Simulation summary

DFT (r2SCAN) run on Ru6YP4 (space group P-6m2) finished: Fermi-level DOS projected onto Y 4d orbitals (per eV per Y atom) = 0.23, Fermi-level DOS projected onto Ru 4d orbitals (per eV per Ru atom) = 0.52, Fermi-level DOS projected onto P 3p orbitals (per eV per P atom) = 0.13
DFT (r2SCAN) run on Al8Zn2V (space group C2/m) finished: Fermi-level DOS projected onto V 3d orbitals (per eV per V atom) = 1.06, Fermi-level DOS projected onto Zn 3d orbitals (per eV per Zn atom) = 0.015, Fermi-level DOS projected onto Al 3p orbitals (per eV per Al atom) = 0.23